Computed values

Within r²SCAN on HSE06 geometries, the Si(N)–O(i) complex in beta-silicon nitride (space group No. 176) (charge 0, spin 1/2, on the N site with 3 Si at a mean 1.74 Å, about C1 symmetry, nucleus: N with 3 Si at 1.72 to 1.75 Å, 3.33 Å from the atom with the most spin) (remark: this charge is never the stable one) is found to have a ¹⁴N quadrupole coupling constant e²qQ/h of -2.24 MHz and a spin-up minus spin-down electron count in the atom's Voronoi cell of 0.032 electrons.
Within r²SCAN on HSE06 geometries, the C(N)–V(N) complex in wurtzite aluminum nitride (charge -1, spin 1/2, about Cs symmetry, nucleus: N with 4 Al at 1.87 to 1.90 Å, 1.9 Å from the atom with the most spin, mean of 2 alike) is found to have a ¹⁴N quadrupole coupling constant e²qQ/h of -0.13 MHz and a spin-up minus spin-down electron count in the atom's Voronoi cell of 0.035 electrons.
The Ga(i) defect in α-gallium nitride (charge +2, spin 1/2, about C3v symmetry, nucleus: N with 4 Ga at 1.93 to 1.95 Å, 5.85 Å from the atom with the most spin, mean of 3 alike) was studied in r²SCAN on HSE06 geometries (remark: the sign means little, as η is near 1), where its ¹⁴N quadrupole coupling constant e²qQ/h equals 0.12 MHz.
The Cu(Si) defect in sinoite (disilicon dinitride oxide) (charge 0, spin 3/2, about C1 symmetry, nucleus: N with 2 Si at 1.68 to 1.69 Å and 1 Cu at 1.87 Å, 1.87 Å from the atom with the most spin) was studied in r²SCAN on HSE06 geometries, where its ¹⁴N quadrupole coupling constant e²qQ/h equals -1.89 MHz and its spin-up minus spin-down electron count in the atom's Voronoi cell equals 0.306 electrons.
The V(B)–V(N) complex in zinc-blende boron nitride (charge -1, spin 1/2, about Cs symmetry, nucleus: N with 4 B at 1.56 to 1.59 Å, 2.44 Å from the atom with the most spin) was studied in r²SCAN on HSE06 geometries, where its ¹⁴N quadrupole coupling constant e²qQ/h equals 0.07 MHz and its spin-up minus spin-down electron count in the atom's Voronoi cell equals 0.036 electrons.
The F(O)–N(i) complex in baddeleyite-type hafnia (charge +1, spin 1/2, on the O site with 3 Hf at a mean 2.08 Å, about C1 symmetry, nucleus: N with 1 O at 1.39 Å and 4 Hf at 2.20 to 2.92 Å, part of the defect and with the most spin) was studied in r²SCAN on HSE06 geometries (remark: this charge is never the stable one), where its ¹⁴N quadrupole coupling constant e²qQ/h equals -6.05 MHz and its spin-up minus spin-down electron count in the atom's Voronoi cell equals 0.712 electrons.